Computed values

Ba3Zn2Sc2P2O5 (I4/mmm); r2SCAN meta-GGA; crystallographic density Dx 5.30 g/cm³; cohesive energy 5.27 eV per atom
C2OF6 (C2); optB86b-vdW; crystallographic density Dx 2.34 g/cm³; energy relative to the most stable decomposition products 64 meV atom⁻¹
NiAl5Si2P8 (I-4m2, no. 119); DFT (PBEsol); crystallographic density Dx 2.70 g/cm³; energy relative to the most stable decomposition products 76 meV atom⁻¹; N(EF) 0.37 per eV per atom
Co2RuO4 (Imma, no. 74); r²SCAN+U; crystallographic density Dx 6.18 g/cm³; energy relative to the most stable decomposition products 3 meV atom⁻¹
Cs6LiTl5Sn7 (Cm, no. 8); r2SCAN meta-GGA; crystallographic density Dx 5.63 g/cm³; energy relative to the most stable decomposition products 20 meV atom⁻¹; cohesive energy 2.32 eV per atom
Cu4Si3 (R-3m, no. 166); r2SCAN meta-GGA; crystallographic density Dx 5.67 g/cm³; energy relative to the most stable decomposition products 66 meV atom⁻¹; cohesive energy 4.22 eV per atom; N(EF) 0.17 per eV per atom
BaZrO2 (Pma2); r2SCAN meta-GGA; crystallographic density Dx 5.58 g/cm³; energy relative to the most stable decomposition products 98 meV atom⁻¹; cohesive energy 6.25 eV per atom; N(EF) 0.27 per eV per atom
KP3I4 (P21/c, no. 14); r²SCAN+rVV10; crystallographic density Dx 3.75 g/cm³; energy relative to the most stable decomposition products 45 meV atom⁻¹; cohesive energy 2.59 eV per atom
CuIn3Te5 (P21, no. 4); r²SCAN+rVV10; crystallographic density Dx 5.85 g/cm³; energy relative to the most stable decomposition products 5 meV atom⁻¹; cohesive energy 3.11 eV per atom [experiment: CuIn3Te5 (sphalerite, F-43m): density = 5.94 g/cm³ (experimental, not X-ray)]
GeTeSe (P-1, no. 2); r²SCAN+rVV10; crystallographic density Dx 4.90 g/cm³; energy relative to the most stable decomposition products 1 meV atom⁻¹; cohesive energy 3.26 eV per atom [experiment: GeTeSe (α): density = 5.6 g/cm³]
HfO(NO3)2 (P-1); r²SCAN+rVV10; crystallographic density Dx 4.52 g/cm³; energy relative to the most stable decomposition products 10 meV atom⁻¹; cohesive energy 4.94 eV per atom
TiNb4Te2S6 (P-1, no. 2); r2SCAN meta-GGA; crystallographic density Dx 5.57 g/cm³; energy relative to the most stable decomposition products 146 meV atom⁻¹; cohesive energy 5.16 eV per atom; N(EF) 0.40 per eV per atom
TiMo3Sn2 (P3m1); r2SCAN meta-GGA; crystallographic density Dx 7.98 g/cm³; energy relative to the most stable decomposition products 76 meV atom⁻¹; cohesive energy 4.73 eV per atom; N(EF) 0.53 per eV per atom
FrNdCdPo3 (Cmcm); r²SCAN+rVV10; crystallographic density Dx 7.44 g/cm³; energy relative to the most stable decomposition products -36 meV atom⁻¹
Mn2ZnC (R-3m, no. 166); r2SCAN meta-GGA; crystallographic density Dx 6.88 g/cm³; energy relative to the most stable decomposition products 28 meV atom⁻¹; cohesive energy 3.96 eV per atom; N(EF) 0.48 per eV per atom
La3As4 (Cm, no. 8); r²SCAN+rVV10; crystallographic density Dx 5.91 g/cm³; energy relative to the most stable decomposition products 156 meV atom⁻¹; cohesive energy 4.99 eV per atom; N(EF) 0.03 per eV per atom